a free-standing (110) film of 6 cation layers cut from tetragonal (P42/nmc) HfO2, indexed on a 3.6 × 3.6 × 5.2 Å cell, with 3 H2O taken up on each face per 26 Å² cell by r2SCAN on r2SCAN+rVV10 geometries (remark: the same calculation in r2SCAN+rVV10 missed its lab check) → surface energy γ (mean of both faces, relative to the crystal and free H2O at 0 K) -0.61 J/m²